Calculated properties

r2SCAN run on 5H-CaAlSi (P-6m2) finished: cell length a = 4.193 angstrom, c-axis length = 21.88 angstrom
r2SCAN run on Cu2HgGeSe2Te2 (C2), As substituting for Te, 1 in 8 finished: cell length a = 12.91 angstrom, length of lattice vector b = 5.947 angstrom, c-axis length = 5.950 angstrom, mean distance between the dopant and its 4 nearest neighbours = 2.429 angstrom, per-atom volume change ΔV/V_0 = -1.621 %
r2SCAN run on SrPd4Si (Pmma, #51), point defect Ba_Sr, on 1 of 4 sublattice sites finished: cell length a = 7.894 angstrom, length of lattice vector b = 3.847 angstrom, c-axis length = 7.236 angstrom, mean distance between the dopant and its 13 nearest neighbours = 3.302 angstrom, per-atom volume change ΔV/V_0 = 1.670 %
PBEsol run on CeY2In3 (P4/mmm, #123) (remark: doubtful: a reported test of magnetic order or of stability may not show what is said of it) finished: cell length a = 3.431 angstrom, c-axis length = 13.04 angstrom
r2SCAN run on majindeite (Mg2Mo3O8), vanadium substitutional on Mo, on 1 of 6 sublattice sites (remark: doubtful: the cells may differ in a second way, such as a distortion that only some of them made, so their differences needn't come from the stated change) finished: cell length a = 5.752 angstrom, c-axis length = 10.06 angstrom, mean distance between the dopant and its 6 nearest neighbours = 1.973 angstrom, per-atom volume change ΔV/V_0 = -3.118 %
r2SCAN run on cadmium(II) sulfide (Pmmn, #59) finished: cell length a = 4.187 angstrom, length of lattice vector b = 12.89 angstrom, c-axis length = 6.162 angstrom
r2SCAN run on Sc2Zn2O5 (R3m, #160) finished: cell length a = 3.341 angstrom, c-axis length = 34.06 angstrom
r2SCAN run on ZnGeAs2 (P-4m2), Al substituting for Ge, 1 in 8 finished: cell length a = 3.972 angstrom, c-axis length = 5.699 angstrom, mean distance between the dopant and its 4 nearest neighbours = 2.466 angstrom, per-atom volume change ΔV/V_0 = -0.191 %